DFT results

Crystal, Symmetry, Case, Functional, Remark, Result
(110)-oriented NaLiZnSe2 surface, C2/m, 7.6 Å film, TASK, -, electron affinity χ 1.5 eV
ordered Sn0.1Ge0.1Si0.8, P1, "neutral Si interstitial, 30-atom cell, from the pure elements", DFT-r2SCAN, -, formation energy E_f 4.0 eV
SrSnF6, Fm-3m, -, r2SCAN+D3(BJ), -, formation enthalpy -3.3 eV atom⁻¹
Mg2Rh2Si, P4/mbm, -, PET-OMat-S (machine-learned potential), -, Voigt–Reuss–Hill shear modulus 41.67 GPa; VRH-averaged elastic modulus E 111.7 GPa; C11 184.2 GPa; C12 155.4 GPa; C13 61.99 GPa; C33 156.5 GPa
(101)-oriented Hf5Ru4Co surface, P4/mmm, 12.5 Å film, DFT-HSE06, doubtful: it includes the strain energy of another functional's geometry, γ_surf 2.8 J/m2
Au7Al5, C2/m, "Au-site Pd (next to 4 Al and 9 Au), 1 in 21", DFT (LDA), doubtful: it includes the strain energy of another functional's geometry, ΔE_sub -0.9 eV
SrCa2Pd2, P4/mbm, -, DFT-PBEsol, -, lowest q = 0 optical phonon frequency ν_opt (minus sign if imaginary) 58.80 1/cm
ordered Ge0.5Si0.5O2, I-4, "Ge-site Al, 1 in 5", DFT-r2SCAN, -, ΔE_sub -0.9 eV
(100)-oriented Cs2ReFBr5 surface, I4mm, 14.9 Å film, DFT-HSE06, not the ground state, electron affinity χ 4.0 eV
AlSiP3, Pnma, "(001) surface, 9.1 Å film", r2SCAN+D3(BJ), -, valence band maximum below the vacuum level 5.4 eV
CaCu2Ga3, P6/mmm, -, r2SCAN+D3(BJ), -, DOS within ~0.4 eV of EF 0.242 states/eV per atom
(001)-oriented Ba2PbF6 surface, Immm, 6.4 Å film, r2SCAN+rVV10, -, γ_surf 0.6 J/m2